Computed values

Hf3Se (No. 63), (010) face, 10.2 Å thick; N12 (remark: doubtful: it includes the strain energy of another functional's geometry); surface energy per unit area: 2.15 J m⁻²
Ca4ZnAl (No. 123); DFT-PBEsol; N(E) within ~0.4 eV of EF: 0.728 states/eV per atom